First-principles data

trigonal Sn3Ge8Si (space group No. 156), As_Ge defect (site 4 of 8), 1-in-24 replacement by PET-OMAD-S (machine-learned potential) => substitution energy 0.00 eV
cubic copper(III) fluoride (space group No. 204), neutral Cu_i defect, 32-atom host supercell, F-rich regime by r2SCAN meta-GGA (remark: doubtful) => formation energy 3.03 eV
hexagonal yttrium tin carbide (Y2SnC) (space group No. 194), (11-20)-oriented surface, t_film = 9.0 Å by EV93 => calculated band gap 0.00 eV
Ti2Pd2Sn (space group R-3m), (0001) surface, 4.7 Å film by WC => magnetic moment 0.29 μB/atom
monoclinic titanium oxide (Ti6O7) (space group No. 12), Se_O defect (site 3 of 4), 1-in-14 replacement by HSE06 hybrid DFT => substitution energy 5.06 eV
Bi3TeSe3 (space group P21/m), (010) surface, 8.1 Å film by HSE06 hybrid DFT => electron affinity 4.16 eV
trigonal intermetallic Hf3Rh2In3 (space group No. 157), neutral Rh_Hf defect, periodic cell with 48 atoms by HISS => density of states within about 0.4 eV of the Fermi level 0.332 states/eV per atom
orthorhombic thorium chromium sulfide (ThCrS3) (space group No. 62) by SevenNet-0 (machine-learned potential) (remark: not the ground state) => volume 20.8 Å³/atom